First-principles data

[r2SCAN+rVV10 with HSE06 band edges] Cmcm TiSi2(010) on Fd-3m MgIn2S4(100) (remark: this method failed a lab check: a barrier's change between two metals on one substrate): electron barrier = 0.09 eV, hole barrier = 2.63 eV
[r2SCAN with HSE06 band edges] In on β-Ga2O3(100) (remark: this method failed its lab check): electron barrier = 0.25 eV
[r2SCAN with HSE06 band edges] NiGe/Ga2AsSb(110) metal-semiconductor junction (remark: this method failed a lab check: a barrier's change between two contacts on one III–V crystal; this method failed a lab check: a barrier's change between two nitrides or other such compounds on Si or Ge): electron barrier = 0.14 eV, hole barrier = 0.27 eV
[r2SCAN+rVV10 with HSE06 band edges] Pt(100) [Fm-3m] on a PbClF(001) [P4/nmm] substrate (remark: this method failed a lab check: a barrier's change between two metals on one substrate): electron barrier = 1.45 eV
[r2SCAN+rVV10 with HSE06 band edges] Mo2C(010) [Pbcn] on an InP(110) [F-43m] substrate (remark: this method failed a lab check: a barrier's change between two metals on one substrate): electron barrier = 0.25 eV, hole barrier = 1.13 eV
[r2SCAN+rVV10 with HSE06 band edges] Pt(100) [Fm-3m] on a Bi12SiO20(110) [I23] substrate (remark: this method failed a lab check: a barrier's change between two metals on one substrate): electron barrier = 1.42 eV
[r2SCAN with HSE06 band edges] PdSn3/GaAs(110) metal-semiconductor junction (remark: this method failed its lab check): electron barrier = 0.72 eV, hole barrier = 0.50 eV
[r2SCAN with hybrid band edges] TiO2/ML MoS2 gate stack (remark: a learned potential made the glass; this method failed its lab check): electron barrier = 0.532 eV